Simulation summary

Within r2SCAN+rVV10, the reaction Ru(tmm)(CO)3 → Ru(tmm)(CO)2* + CO (Ru(tmm)(CO)3 = tricarbonyl(trimethylenemethane)ruthenium) on β-Si3N4(0001) with Cl and NH coverages of 6.0 and 6.0 nm⁻² (in-plane cell area 1.50 nm²) is found to have a d_TS(Ru–Cl) of the bond formed in the reaction of 3.15 Å, a d_TS(Ru–C) of the bond cleaved in the reaction of 3.00 Å, a lower limit of the transition-state imaginary frequency of 85 cm⁻¹ and a zero-point correction to the TS energy referenced to the separated reactants of -0.05 eV.